DFT results

At the r2SCAN level, Mn2Pd5Al (space group Pbam, no. 55) shows a mass density of 9.47 g/cm³, a decomposition energy (negative if stable) of -14 meV per atom, an E_coh per atom of 4.45 eV/atom and a density of states at the Fermi energy of 0.23 per eV per atom.
At the r2SCAN level, Heusler Pd2ZrAl (space group Fm-3m, no. 225) shows a mass density of 8.30 g/cm³, an E_coh per atom of 5.20 eV/atom and a density of states at the Fermi energy of 0.644 per eV per atom.
According to r2SCAN, AgVMoTeO8 (space group P21/c, no. 14) has a cell volume per atom of 14.4 Å^3/atom.
According to r2SCAN, Ni3Pt11 (space group P2/m, no. 10) (remark: the magnetic order is undecided) has a magnetization M of 0.00 μ_B/atom.
According to r2SCAN, the (001) surface of Ti2BN (space group I41/amd) has an E_surf of 1.96 J/m².
According to r2SCAN, α-iron disilicide has a mass density of 5.06 g/cm³, an E_coh per atom of 4.88 eV/atom and a density of states at the Fermi energy of 0.301 per eV per atom. As measured, FeSi2 (P4/mmm) has a density of 4.99 g/cm³ (ferdisilicite (tetragonal)).
According to r2SCAN+rVV10, Sc3CSb (space group Pm-3m) has a shear modulus of elasticity of 82 GPa and a Young's modulus of 197 GPa.
At the r2SCAN level, BaPdCl6 (space group R-3, no. 148) shows a formation energy of -1.44 eV/atom.
According to r2SCAN, Ti4C3F (space group P63/mmc, no. 194) has a formation energy of -1.28 eV/atom.
According to r2SCAN, Be2TiN2 (space group P63/mmc) has a mass density of 4.13 g/cm³, a decomposition energy (negative if stable) of 86 meV per atom and an E_coh per atom of 5.68 eV/atom.
At the the study of doping limits (r2SCAN+rVV10, against HSE06's band edges) level, NaMgGeSe3 (space group C2/m, no. 12) shows a VBM-referenced Fermi energy at the hole-doping limit of 1.12 eV, an n-type Fermi-level pinning position below the conduction band edge of 1.30 eV and a lower of the n-type and p-type doping limits of 1.12 eV.
According to the study of a defect (r2SCAN+rVV10, against HSE06's band edges), interstitial H (H_i) in GeAs2Te4 (space group R-3m, no. 166) has a formation energy of the defect with the Fermi level at mid-gap, under growth conditions that favour it of 1.64 eV.
According to HSE06, La2AsN (space group R-3m) has a calculated energy band gap of 0.00 eV.
At the r2SCAN level, Li3Sr3MgGa5Al8N16 (space group P1, no. 1) shows a bulk modulus B0 of 133 GPa.
According to r2SCAN, Ni2Ir3Pt3 (space group P4/nmm, no. 129) has a mass density of 19.24 g/cm³, a decomposition energy (negative if stable) of 18 meV per atom, an E_coh per atom of 6.03 eV/atom and a density of states at the Fermi energy of 0.93 per eV per atom.
At the PBEsol, with faces that a learned potential relaxed and DFT didn't level, HgIn2SnP4 (space group P-42m, no. 111) shows an E_f (5 nm NP, from slabs relaxed by MLIP, not DFT) of 0.080 eV/atom.
According to r2SCAN, W4Pt2C3 (space group P63/mmc, no. 194) has a cell volume per atom of 12.2 Å^3/atom.
At the r2SCAN level, Zr6CoAu2 (space group P-62m) shows a cell volume per atom of 20.2 Å^3/atom.
According to r2SCAN, In7HfGe7BO28 (space group P1) has a magnetization M of 0.00 μ_B/atom.
According to r2SCAN, Ba6Zr4O13 (space group P4/mmm) has an area-weighted mean surface energy from the Wulff construction of 0.64 J/m², a relative area of the most exposed facet family in the Wulff construction of 58 %, a flatness of the Wulff polyhedron of 2.64, a Wulff shape elongation of 1 and a formation energy ΔEf for a 5 nm crystallite of -3.245 eV/atom.
At the r2SCAN level, Ca2Ta2C3 (space group C2/m, no. 12) (remark: the magnetic order is undecided) shows a largest atom-resolved magnetic moment of 0.03 μ_B, a saturation magnetization of 0.04 T and a magnitude of the spin polarization at the Fermi level of 1 %.
At the r2SCANh level, Y3AlO6 (space group R-3) shows a cell volume per atom of 13.0 Å^3/atom.
According to r2SCAN, the (11-20) surface of TiRu4Ga5 (space group P-3m1, no. 164) has an E_surf of 1.48 J/m².
According to r2SCAN, CsBa11Th4Au24Zn8 (space group Cmmm) has a cell volume per atom of 27.1 Å^3/atom.